Calculated properties

According to r2SCAN+D3(BJ), Pt3TaSe8 (C2/m, #12) (-1.6% uniaxial strain along [001]) has a lattice parameter along the a axis of 23.87 Å, a unit-cell parameter b of 3.691 Å, a unit cell dimension c of 6.263 Å, a ρ_calc of 8.752 g/cc, a mean distance to the closest neighbouring atom of 2.520 Å and a shortest Ta–neighbor distance in the first coordination shell of 2.561 Å.

According to HSE06 hybrid DFT, GaCr2 (I4/mcm, #140) has a D(E) averaged from about 0.2 eV below to about 0.2 eV above E_F of 0.630 states/eV per atom.